Relaxed structures from a DFT study of Al(N(CH3)2)(EtCp) adsorbed on Al/Ru-terminated RuAl(110)

They can include metastable forms and reference structures, such as a clean host or a free molecule. Learned potentials proposed many of the starting structures, and made any amorphous part.

A slab (Al57C9H15NRu56), relaxed in rev-vdW-DF2 with the first 56 atoms held:
138
Lattice="14.6617 0 0 -4.8872 12.0953 0 0 0 25" pbc="T T F"
Al 3.665 0 6
Al 10.996 0 6
Ru 1.222 0.864 6
Ru 8.553 0.864 6
Al 6.109 1.728 6
Al 13.44 1.728 6
Ru 3.665 2.592 6
Ru 10.996 2.592 6
Al 1.222 3.456 6
Al 8.553 3.456 6
Ru -1.222 4.32 6
Ru 6.109 4.32 6
Al 3.665 5.184 6
Al 10.996 5.184 6
Ru 1.222 6.048 6
Ru 8.553 6.048 6
Al -1.222 6.912 6
Al 6.109 6.912 6
Ru 3.665 7.776 6
Ru 10.996 7.776 6
Al 1.222 8.639 6
Al 8.553 8.639 6
Ru -1.222 9.503 6
Ru 6.109 9.503 6
Al -3.665 10.367 6
Al 3.665 10.367 6
Ru 1.222 11.231 6
Ru 8.553 11.231 6
Al 0 0 8.116
Al 7.331 0 8.116
Ru 4.887 0.864 8.116
Ru 12.218 0.864 8.116
Al 2.444 1.728 8.116
Al 9.774 1.728 8.116
Ru 0 2.592 8.116
Ru 7.331 2.592 8.116
Al 4.887 3.456 8.116
Al 12.218 3.456 8.116
Ru 2.444 4.32 8.116
Ru 9.774 4.32 8.116
Al 0 5.184 8.116
Al 7.331 5.184 8.116
Ru -2.444 6.048 8.116
Ru 4.887 6.048 8.116
Al 2.444 6.912 8.116
Al 9.774 6.912 8.116
Ru 0 7.776 8.116
Ru 7.331 7.776 8.116
Al -2.444 8.639 8.116
Al 4.887 8.639 8.116
Ru 2.444 9.503 8.116
Ru 9.774 9.503 8.116
Al 0 10.367 8.116
Al 7.331 10.367 8.116
Ru -2.444 11.231 8.116
Ru 4.887 11.231 8.116
Al 3.67 0.004 10.195
Al 11 0.009 10.217
Ru 1.217 0.858 10.201
Ru 8.554 0.863 10.217
Al 6.111 1.732 10.211
Al 13.424 1.719 10.172
Ru 3.662 2.597 10.212
Ru 10.992 2.605 10.228
Al 8.542 3.45 10.194
Ru -1.226 4.314 10.218
Ru 6.109 4.332 10.206
Al 3.657 5.181 10.226
Al 11.006 5.2 10.215
Ru 1.231 6.039 10.206
Ru 8.554 6.041 10.21
Al 6.113 6.921 10.212
Ru 3.665 7.781 10.221
Ru 10.989 7.781 10.21
Al 1.201 8.626 10.215
Al 8.544 8.636 10.198
Ru -1.224 9.51 10.213
Ru 6.109 9.51 10.213
Al -3.67 10.37 10.2
Al 3.673 10.373 10.202
Ru 1.231 11.227 10.208
Ru 8.551 11.228 10.212
Al 1.235 3.458 10.269
Al -1.222 6.923 10.287
Al -0.012 5.229 12.217
Ru 4.872 0.845 12.287
Ru 12.266 0.914 12.304
Al 2.402 1.729 12.288
Ru -0.056 2.542 12.349
Ru 7.356 2.589 12.307
Al 4.938 3.443 12.311
Ru 9.75 4.295 12.277
Al 7.324 5.198 12.342
Ru 4.89 6.059 12.293
Al 2.412 6.889 12.326
Al 9.766 6.89 12.325
Ru 7.349 7.804 12.307
Al -2.446 8.64 12.284
Al 4.898 8.641 12.35
Ru 2.456 9.493 12.282
Ru 9.761 9.498 12.285
Al 0.016 10.358 12.307
Al 7.32 10.41 12.348
Ru -2.437 11.239 12.29
Ru 4.88 11.231 12.31
Al 2.435 12.092 12.348
Al 9.809 1.71 12.363
Al 12.229 3.517 12.405
Al -4.875 12.064 12.357
Ru 2.522 4.302 12.472
Ru 12.197 6.065 12.453
Ru 0.001 7.783 12.503
Al 0.695 3.851 14.29
C -2.216 6.981 14.473
C -0.991 7.839 14.54
C -1.836 5.601 14.581
C 0.132 6.941 14.602
N 2.531 3.983 14.76
H -1.677 9.889 14.786
H 2.768 1.862 14.878
C -0.353 5.523 14.913
H 11.502 7.361 14.875
H 0.926 9.91 14.939
H 12.149 4.871 15.03
H 4.277 2.788 15.093
H 1.056 7.284 15.066
H 2.593 6.074 15.151
C 3.192 2.784 15.306
H 4.151 5.239 15.323
C -1.083 9.133 15.342
C 3.063 5.147 15.493
C 0.243 9.74 15.79
H -0.273 5.403 16.021
H -1.684 8.901 16.243
H 0.077 10.71 16.281
H 3.058 2.745 16.404
H 0.762 9.083 16.504
H 2.891 5.035 16.582

A slab (Al57C9H15NRu56), relaxed in rev-vdW-DF2 with the first 56 atoms held:
138
Lattice="14.6617 0 0 -4.8872 12.0953 0 0 0 25" pbc="T T F"
Al 3.665 0 6
Al 10.996 0 6
Ru 1.222 0.864 6
Ru 8.553 0.864 6
Al 6.109 1.728 6
Al 13.44 1.728 6
Ru 3.665 2.592 6
Ru 10.996 2.592 6
Al 1.222 3.456 6
Al 8.553 3.456 6
Ru -1.222 4.32 6
Ru 6.109 4.32 6
Al 3.665 5.184 6
Al 10.996 5.184 6
Ru 1.222 6.048 6
Ru 8.553 6.048 6
Al -1.222 6.912 6
Al 6.109 6.912 6
Ru 3.665 7.776 6
Ru 10.996 7.776 6
Al 1.222 8.639 6
Al 8.553 8.639 6
Ru -1.222 9.503 6
Ru 6.109 9.503 6
Al -3.665 10.367 6
Al 3.665 10.367 6
Ru 1.222 11.231 6
Ru 8.553 11.231 6
Al 0 0 8.116
Al 7.331 0 8.116
Ru 4.887 0.864 8.116
Ru 12.218 0.864 8.116
Al 2.444 1.728 8.116
Al 9.774 1.728 8.116
Ru 0 2.592 8.116
Ru 7.331 2.592 8.116
Al 4.887 3.456 8.116
Al 12.218 3.456 8.116
Ru 2.444 4.32 8.116
Ru 9.774 4.32 8.116
Al 0 5.184 8.116
Al 7.331 5.184 8.116
Ru -2.444 6.048 8.116
Ru 4.887 6.048 8.116
Al 2.444 6.912 8.116
Al 9.774 6.912 8.116
Ru 0 7.776 8.116
Ru 7.331 7.776 8.116
Al -2.444 8.639 8.116
Al 4.887 8.639 8.116
Ru 2.444 9.503 8.116
Ru 9.774 9.503 8.116
Al 0 10.367 8.116
Al 7.331 10.367 8.116
Ru -2.444 11.231 8.116
Ru 4.887 11.231 8.116
Al 11.001 0.017 10.209
Ru 1.227 0.865 10.211
Ru 8.562 0.857 10.229
Al 6.112 1.724 10.208
Al 13.444 1.735 10.195
Ru 3.662 2.585 10.208
Ru 10.999 2.605 10.208
Al 1.219 3.45 10.203
Al 8.552 3.457 10.2
Ru -1.223 4.316 10.207
Ru 6.105 4.323 10.22
Al 3.663 5.173 10.205
Al 10.996 5.193 10.209
Ru 1.212 6.036 10.206
Ru 8.556 6.051 10.221
Al -1.247 6.898 10.161
Al 6.123 6.906 10.239
Ru 3.655 7.767 10.214
Ru 10.988 7.787 10.21
Al 8.543 8.63 10.224
Ru -1.221 9.499 10.219
Ru 6.111 9.518 10.206
Al -3.659 10.371 10.211
Ru 1.231 11.216 10.23
Ru 8.567 11.242 10.197
Al -1.216 12.09 10.201
Al 1.242 8.65 10.263
Al 3.664 10.375 10.272
Al 4.925 8.573 12.199
Al 7.31 0.011 12.315
Ru 4.87 0.851 12.304
Ru 12.254 0.911 12.275
Al 2.435 1.732 12.344
Al 9.8 1.731 12.323
Ru -0.003 2.579 12.299
Ru 7.346 2.599 12.297
Al 4.889 3.412 12.334
Al 12.22 3.493 12.341
Ru 2.432 4.305 12.292
Ru 9.77 4.321 12.301
Al 7.335 5.197 12.328
Ru 4.861 5.965 12.33
Ru -2.417 6.077 12.296
Al 2.393 6.917 12.276
Al 9.792 6.917 12.341
Ru -0.08 7.717 12.291
Ru 9.764 9.524 12.295
Al 0.028 10.348 12.306
Al 7.325 10.409 12.264
Ru -2.424 11.254 12.302
Al -4.876 12.086 12.347
Al 0.001 5.148 12.355
Ru 7.343 7.784 12.385
Al -2.473 8.674 12.359
Ru 4.894 11.252 12.433
Ru 2.552 9.495 12.608
H 4.142 6.246 14.122
Al 0.926 8.605 14.272
C 6.089 8.865 14.273
C 5.951 10.351 14.259
H 7.047 8.335 14.49
C 4.543 10.632 14.479
C 4.833 8.3 14.602
C 3.817 9.351 14.636
H 6.731 10.965 14.722
C 4.665 6.858 14.955
H 4.203 11.521 15.015
H 5.656 6.41 15.112
H 3.065 9.274 15.425
H -0.388 6.782 15.957
H 2.743 6.987 16.003
N 0.669 8.607 16.049
C 3.762 6.605 16.167
H 3.697 5.527 16.37
H 1.534 10.496 16.44
C -0.082 7.541 16.694
C 1.052 9.659 16.971
H 4.174 7.105 17.058
H -0.999 7.928 17.179
H 0.521 7.036 17.476
H 0.17 10.072 17.498
H 1.756 9.292 17.747

A slab (Al57C9H15NRu56), relaxed in rev-vdW-DF2 with the first 56 atoms held:
138
Lattice="14.6617 0 0 -4.8872 12.0953 0 0 0 25" pbc="T T F"
Al 3.665 0 6
Al 10.996 0 6
Ru 1.222 0.864 6
Ru 8.553 0.864 6
Al 6.109 1.728 6
Al 13.44 1.728 6
Ru 3.665 2.592 6
Ru 10.996 2.592 6
Al 1.222 3.456 6
Al 8.553 3.456 6
Ru -1.222 4.32 6
Ru 6.109 4.32 6
Al 3.665 5.184 6
Al 10.996 5.184 6
Ru 1.222 6.048 6
Ru 8.553 6.048 6
Al -1.222 6.912 6
Al 6.109 6.912 6
Ru 3.665 7.776 6
Ru 10.996 7.776 6
Al 1.222 8.639 6
Al 8.553 8.639 6
Ru -1.222 9.503 6
Ru 6.109 9.503 6
Al -3.665 10.367 6
Al 3.665 10.367 6
Ru 1.222 11.231 6
Ru 8.553 11.231 6
Al 0 0 8.116
Al 7.331 0 8.116
Ru 4.887 0.864 8.116
Ru 12.218 0.864 8.116
Al 2.444 1.728 8.116
Al 9.774 1.728 8.116
Ru 0 2.592 8.116
Ru 7.331 2.592 8.116
Al 4.887 3.456 8.116
Al 12.218 3.456 8.116
Ru 2.444 4.32 8.116
Ru 9.774 4.32 8.116
Al 0 5.184 8.116
Al 7.331 5.184 8.116
Ru -2.444 6.048 8.116
Ru 4.887 6.048 8.116
Al 2.444 6.912 8.116
Al 9.774 6.912 8.116
Ru 0 7.776 8.116
Ru 7.331 7.776 8.116
Al -2.444 8.639 8.116
Al 4.887 8.639 8.116
Ru 2.444 9.503 8.116
Ru 9.774 9.503 8.116
Al 0 10.367 8.116
Al 7.331 10.367 8.116
Ru -2.444 11.231 8.116
Ru 4.887 11.231 8.116
Al 11.007 0.002 10.211
Ru 1.215 0.872 10.213
Ru 8.567 0.86 10.204
Al 6.124 1.722 10.195
Al 13.43 1.721 10.196
Ru 3.673 2.579 10.216
Ru 10.998 2.593 10.215
Al 1.245 3.463 10.212
Al 8.559 3.46 10.203
Ru -1.216 4.308 10.225
Ru 6.112 4.315 10.218
Al 10.998 5.184 10.213
Ru 1.215 6.042 10.206
Ru 8.549 6.055 10.215
Al -1.232 6.899 10.179
Al 6.095 6.898 10.216
Ru 3.666 7.785 10.2
Ru 10.996 7.775 10.215
Al 8.561 8.643 10.2
Ru -1.227 9.499 10.202
Ru 6.114 9.504 10.218
Al -3.665 10.368 10.214
Al 3.657 10.357 10.228
Ru 1.225 11.224 10.212
Ru 8.557 11.231 10.212
Al -1.23 12.086 10.195
Al 3.668 5.17 10.286
Al 1.232 8.65 10.267
Al 2.476 6.884 12.19
Al 7.347 0.024 12.312
Ru 4.89 0.853 12.271
Ru 12.236 0.876 12.314
Al 2.438 1.733 12.327
Al 9.787 1.723 12.346
Ru -0.02 2.584 12.271
Ru 7.337 2.589 12.291
Al 4.883 3.455 12.294
Ru 9.762 4.314 12.306
Al 7.324 5.197 12.331
Ru -2.405 6.076 12.299
Al 9.788 6.901 12.349
Ru 7.343 7.791 12.281
Al 4.867 8.619 12.327
Ru 9.766 9.503 12.31
Al -0.01 10.326 12.294
Al 7.33 10.379 12.346
Ru -2.428 11.246 12.303
Ru 4.901 11.231 12.29
Al -4.876 12.088 12.346
Al 12.206 3.482 12.357
Al 0.038 5.188 12.37
Ru -0.044 7.745 12.354
Al -2.461 8.664 12.358
Ru 2.416 4.301 12.488
Ru 4.872 6.054 12.472
Ru 2.456 9.56 12.482
Al 1.466 7.947 14.312
C 3.438 4.17 14.463
C 4.627 5.058 14.458
C 4.168 6.408 14.601
C 2.25 4.955 14.69
N 2.186 9.648 14.77
H 3.522 3.152 14.857
H 5.581 4.714 14.867
H -0.652 5.414 14.942
H 0.256 10.553 14.905
C 2.682 6.398 14.975
H 0.862 3.369 15.144
H 4.82 7.149 15.063
H 4.185 9.024 15.146
H 1.62 11.685 15.108
C 1.268 10.658 15.324
H 3.906 10.769 15.322
C 3.465 9.771 15.494
C 1.164 4.342 15.568
C -0.073 5.186 15.852
H 2.639 6.536 16.083
H 0.186 6.151 16.32
H 1.197 10.544 16.423
H 1.645 4.115 16.542
H -0.745 4.658 16.545
H 3.31 9.643 16.583

A slab (Al57C9H15NRu56), relaxed in rev-vdW-DF2 with the first 56 atoms held:
138
Lattice="14.6617 0 0 -4.8872 12.0953 0 0 0 25" pbc="T T F"
Al 3.665 0 6
Al 10.996 0 6
Ru 1.222 0.864 6
Ru 8.553 0.864 6
Al 6.109 1.728 6
Al 13.44 1.728 6
Ru 3.665 2.592 6
Ru 10.996 2.592 6
Al 1.222 3.456 6
Al 8.553 3.456 6
Ru -1.222 4.32 6
Ru 6.109 4.32 6
Al 3.665 5.184 6
Al 10.996 5.184 6
Ru 1.222 6.048 6
Ru 8.553 6.048 6
Al -1.222 6.912 6
Al 6.109 6.912 6
Ru 3.665 7.776 6
Ru 10.996 7.776 6
Al 1.222 8.639 6
Al 8.553 8.639 6
Ru -1.222 9.503 6
Ru 6.109 9.503 6
Al -3.665 10.367 6
Al 3.665 10.367 6
Ru 1.222 11.231 6
Ru 8.553 11.231 6
Al 0 0 8.116
Al 7.331 0 8.116
Ru 4.887 0.864 8.116
Ru 12.218 0.864 8.116
Al 2.444 1.728 8.116
Al 9.774 1.728 8.116
Ru 0 2.592 8.116
Ru 7.331 2.592 8.116
Al 4.887 3.456 8.116
Al 12.218 3.456 8.116
Ru 2.444 4.32 8.116
Ru 9.774 4.32 8.116
Al 0 5.184 8.116
Al 7.331 5.184 8.116
Ru -2.444 6.048 8.116
Ru 4.887 6.048 8.116
Al 2.444 6.912 8.116
Al 9.774 6.912 8.116
Ru 0 7.776 8.116
Ru 7.331 7.776 8.116
Al -2.444 8.639 8.116
Al 4.887 8.639 8.116
Ru 2.444 9.503 8.116
Ru 9.774 9.503 8.116
Al 0 10.367 8.116
Al 7.331 10.367 8.116
Ru -2.444 11.231 8.116
Ru 4.887 11.231 8.116
Al 3.665 -0.001 10.199
Ru 1.222 0.864 10.217
Ru 8.552 0.866 10.214
Al 6.109 1.737 10.208
Al 13.433 1.716 10.198
Ru 3.664 2.594 10.218
Ru 10.989 2.587 10.211
Al 1.229 3.461 10.215
Al 8.545 3.45 10.2
Ru -1.232 4.308 10.21
Ru 6.104 4.324 10.218
Al 3.663 5.184 10.223
Al 11.003 5.178 10.224
Ru 8.548 6.038 10.206
Ru 1.203 6.058 10.193
Al 6.109 6.908 10.227
Ru 3.678 7.789 10.195
Ru 11.002 7.763 10.216
Al 8.556 8.631 10.198
Ru -1.207 9.492 10.226
Ru 6.118 9.504 10.206
Al -3.653 10.367 10.216
Al 3.676 10.378 10.174
Ru 1.226 11.243 10.212
Ru 8.558 11.225 10.215
Al 6.111 12.093 10.21
Al -1.23 6.896 10.268
Al 1.223 8.645 10.266
Al 2.453 6.898 12.185
Ru 4.873 0.862 12.293
Ru 12.225 0.866 12.308
Al 9.775 1.698 12.347
Al 2.427 1.754 12.345
Ru -0.027 2.574 12.287
Ru 7.333 2.602 12.304
Al 12.19 3.458 12.328
Ru 2.45 4.322 12.346
Ru 9.737 4.291 12.287
Al 0.013 5.154 12.262
Al 9.794 6.878 12.307
Ru 7.373 7.787 12.303
Al 4.921 8.615 12.327
Al -2.489 8.668 12.304
Ru 9.739 9.511 12.289
Al 0.058 10.347 12.293
Al 7.289 10.385 12.347
Ru 4.845 11.207 12.293
Ru -2.413 11.269 12.315
Al -4.878 12.085 12.345
Al 7.311 0.035 12.362
Al 4.89 3.452 12.351
Al 7.323 5.203 12.352
Ru 4.89 6.034 12.35
Ru 2.524 9.549 12.364
Ru -2.431 6.025 12.46
Ru -0.05 7.756 12.499
Al 1.577 8.318 14.237
H -1.698 10.705 14.271
H 4.359 6.66 14.426
H 2.242 5.137 14.536
C -1.474 6.364 14.496
C 11.77 6.544 14.62
C -0.786 7.689 14.672
H -0.983 5.449 14.829
C -3.104 7.967 14.875
C -1.905 8.648 14.933
H 11.089 5.784 15.003
H 10.579 8.425 15.048
C -1.79 10.104 15.241
H 4.269 8.21 15.336
N 2.468 7.108 15.351
C 3.903 7.174 15.361
C 2.016 5.747 15.483
H -0.087 7.662 15.543
H 0.934 5.681 15.647
H 0.36 10.276 15.627
H -2.736 10.45 15.685
C -0.605 10.497 16.119
H 4.337 6.638 16.222
H 2.534 5.223 16.305
H -0.61 11.579 16.316
H -0.63 9.964 17.081

A slab (Al57C9H15NRu56), relaxed in rev-vdW-DF2 with the first 56 atoms held:
138
Lattice="14.6617 0 0 -4.8872 12.0953 0 0 0 25" pbc="T T F"
Al 3.665 0 6
Al 10.996 0 6
Ru 1.222 0.864 6
Ru 8.553 0.864 6
Al 6.109 1.728 6
Al 13.44 1.728 6
Ru 3.665 2.592 6
Ru 10.996 2.592 6
Al 1.222 3.456 6
Al 8.553 3.456 6
Ru -1.222 4.32 6
Ru 6.109 4.32 6
Al 3.665 5.184 6
Al 10.996 5.184 6
Ru 1.222 6.048 6
Ru 8.553 6.048 6
Al -1.222 6.912 6
Al 6.109 6.912 6
Ru 3.665 7.776 6
Ru 10.996 7.776 6
Al 1.222 8.639 6
Al 8.553 8.639 6
Ru -1.222 9.503 6
Ru 6.109 9.503 6
Al -3.665 10.367 6
Al 3.665 10.367 6
Ru 1.222 11.231 6
Ru 8.553 11.231 6
Al 0 0 8.116
Al 7.331 0 8.116
Ru 4.887 0.864 8.116
Ru 12.218 0.864 8.116
Al 2.444 1.728 8.116
Al 9.774 1.728 8.116
Ru 0 2.592 8.116
Ru 7.331 2.592 8.116
Al 4.887 3.456 8.116
Al 12.218 3.456 8.116
Ru 2.444 4.32 8.116
Ru 9.774 4.32 8.116
Al 0 5.184 8.116
Al 7.331 5.184 8.116
Ru -2.444 6.048 8.116
Ru 4.887 6.048 8.116
Al 2.444 6.912 8.116
Al 9.774 6.912 8.116
Ru 0 7.776 8.116
Ru 7.331 7.776 8.116
Al -2.444 8.639 8.116
Al 4.887 8.639 8.116
Ru 2.444 9.503 8.116
Ru 9.774 9.503 8.116
Al 0 10.367 8.116
Al 7.331 10.367 8.116
Ru -2.444 11.231 8.116
Ru 4.887 11.231 8.116
Al 11.001 0.008 10.211
Ru 1.221 0.869 10.209
Ru 8.554 0.869 10.22
Al 6.091 1.717 10.216
Al 13.435 1.726 10.197
Ru 3.664 2.602 10.218
Ru 10.998 2.598 10.213
Al 1.214 3.458 10.199
Al 8.56 3.462 10.201
Ru -1.225 4.318 10.212
Ru 6.115 4.314 10.213
Al 3.67 5.189 10.19
Al 10.996 5.192 10.215
Ru 1.217 6.043 10.202
Ru 8.55 6.049 10.217
Al -1.237 6.905 10.173
Al 6.107 6.914 10.21
Ru 3.661 7.782 10.213
Ru 10.989 7.787 10.222
Al 8.547 8.637 10.208
Ru -1.226 9.499 10.205
Ru 6.109 9.513 10.207
Al -3.659 10.38 10.228
Al 3.656 10.365 10.226
Ru 1.229 11.226 10.205
Ru 8.555 11.224 10.211
Al 3.661 0.01 10.283
Al 1.234 8.643 10.27
Al -0.016 10.4 12.205
Ru 12.239 0.891 12.304
Al 2.439 1.741 12.29
Al 9.791 1.728 12.347
Ru -0.013 2.59 12.289
Ru 7.351 2.582 12.283
Al 4.908 3.434 12.335
Al 12.206 3.496 12.348
Ru 2.457 4.333 12.282
Ru 9.765 4.321 12.31
Al 7.319 5.175 12.35
Ru 4.865 6.022 12.289
Ru -2.397 6.093 12.299
Al 2.402 6.921 12.29
Ru 7.338 7.76 12.303
Al 4.928 8.626 12.312
Ru 9.759 9.489 12.314
Al 7.329 10.376 12.341
Ru 4.893 11.24 12.294
Al 2.414 12.078 12.326
Al 9.774 12.088 12.31
Al 0.015 5.153 12.357
Al 9.805 6.898 12.354
Ru -0.053 7.727 12.354
Al -2.424 8.692 12.364
Ru 4.876 0.846 12.486
Ru 2.515 9.493 12.477
Ru -2.467 11.233 12.455
Al 0.676 9.052 14.297
H 10.049 9.437 14.385
C 2.594 0.017 14.493
C 3.803 0.877 14.471
C 4.956 0.034 14.59
C -1.902 10.741 14.659
N 2.514 9.207 14.762
H 1.649 0.412 14.876
H 3.768 1.891 14.879
H 2.784 7.092 14.895
C -0.393 10.711 14.935
H 5.856 0.422 15.069
H 4.276 8.045 15.114
H 2.534 11.301 15.139
H -2.377 8.713 15.226
C 3.189 8.023 15.32
H 4.109 10.499 15.311
C 10.428 9.801 15.38
C -2.717 9.74 15.461
C 3.024 10.386 15.485
H 10.028 10.814 15.53
H -0.278 10.615 16.043
H 9.968 9.131 16.121
H 3.049 7.989 16.418
H -2.435 9.898 16.524
H 2.856 10.279 16.575
